{"formula": "trigonal Ge1 Pb1 Si4", "sg": "P3m1", "xc": "DFT-r2SCAN", "lattice parameter along the a axis [angstrom]": 4.037, "c lattice constant [angstrom]": 9.948}
{"formula": "rhombohedral As1 P1", "sg": "R3m", "xc": "DFT-PBE", "remark": "doubtful: it includes the strain energy of another functional's geometry", "heat of formation [eV/atom]": 0.07}